Formula	Symmetry	Case	Method	Volume [Å³ per atom]
In4As2PSb	I-4	-1% biaxial strain in the (001) plane	sX-LDA	28.1